Simulation summary

Ag8 O3 S1 (F4̄3m) by PBE+D3(BJ) (remark: doubtful: it includes the strain energy of another functional's geometry) → ΔH_mix relative to Ag₂O (Pn3̄m) and Ag₂S (Pn3̄m) 21.81 meV/atom
Ag8 O1 S3 (F4̄3m) by SevenNet-l3i5 (machine-learned potential) (remark: doubtful: the cell and its end members may not have kept one structure) → ΔH_mix relative to Ag₂O (Pn3̄m) and Ag₂S (Pn3̄m) 47.09 meV/atom